Simulation summary

monoclinic HfO2, Ca–W defect pair (Ca_Hf–W_Hf), charge -1, spin 1/2, about C1 symmetry, nucleus: Hf with 7 O at 2.03 to 2.33 Å, 3.4 Å from the atom with the most spin by r2SCAN on HSE06 geometries → spin density integrated over the atom's Voronoi cell 0.010 electrons
4H-SiC (P63mc), Be on C's site, 4H polytype, charge -1, spin 1/2, on the quasi-cubic site of C, about Cs symmetry, nucleus: Si with 4 C at 1.86 to 1.90 Å, 4.81 Å from the atom with the most spin, mean of 2 alike by DD-PBE0 on HSE06 geometries → spin density integrated over the atom's Voronoi cell 0.006 electrons